First-principles data

Task: estimate the r²SCAN result for NiCo8S8 pentlandite.
Answer: avg. Bader charge (Ni) 0.62 e, avg. Bader charge (Co) 0.52 e and avg. Bader charge (S) -0.60 e

Q: What does r²SCAN give for ordered Na0.5Li0.5CdCl3 (R3, #146)?
A: The avg. Bader charge (Na) is 0.88 e, the avg. Bader charge (Li) is 0.92 e, the avg. Bader charge (Cd) is 1.24 e and the avg. Bader charge (Cl) is -0.71 e.